Calculated properties

| Compound | Symmetry | Case | Theory | Result |
|---|---|---|---|---|
| Ca$_2$FeH$_6$ | Fm-3m | in the Ca$_2$OsH$_6$ lattice | DFT (r2SCAN) | theoretical bandgap energy 1.8 eV |
| TaNb$_2$P$_3$ | Cm | - | PET-OMat-S+D3(BJ) (machine-learned potential) | formation energy -1.0 eV per atom |
| IrCo$_2$Al$_6$ | P4/mmm | under 4 GPa pressure | DFT (PBE) | mean atomic volume 15 A^3/atom |
| AgCuCoSn | F-43m | - | DFT (LDA) | mean atomic volume 14 A^3/atom |